When Cs3HO8Se2 (C2/m, #12) is calculated with r²SCAN shifted to the HSE06 gap, the absorption threshold for vertical transitions at α = 1 μm⁻¹ is 6.78 eV, the calculated absorption onset energy minus bandgap is 0.71 eV, the absorption threshold for vertical transitions at α = 10 μm⁻¹ is 7.19 eV, the direct contribution to the absorption coefficient at 589 nm is 0.00 per μm and the ideal solar cell efficiency η (thickness L = 0.5 μm, direct absorption) is 0.0 %.